compound & symmetry & system & functional & remark & result \\
\hline
La$_2$Ni$_4$SbAs$_3$ & #115 & lead substituting for antimony, 1-in-4 replacement & DFT-r2SCAN & - & density of states within about 0.4 eV of the Fermi level 0.538 states/eV per atom \\
RuNi4Al5 & C2/m & - & DFT (LDA) & doubtful: it includes the strain energy of another functional's geometry & formation energy -0.69 eV per atom \\